| formula | system | method | remark | isotropic hyperfine parameter a(⁶⁹Ga) [MHz] | dipolar hyperfine coupling T(⁶⁹Ga) (A∥ = A$_{iso}$ + 2T) [MHz] |
|---|---|---|---|---|---|
| gallium nitride (GaN) | Ir at an interstitial site, charge +2, spin 1/2, about Cs symmetry, nucleus: Ga with 3 N at 1.86 to 2.08 Å and 1 Ir at 2.33 Å, 2.33 Å from the atom with the most spin, mean of 2 alike | HSE | this charge is never the stable one; the isotropic part lacks core polarization | -14.7 | 1.79 |